Calculated properties

tetragonal Li7O2Cl3 (I4/mmm, #139) by DD-RSH-CAM -> calculated minimum direct energy gap 9.010 eV
tetragonal LiAg2SbS4 (I-4, #82), ε_[110] = +0.5%, uniaxial by DD-r²SCANH -> calculated minimum direct energy gap 2.303 eV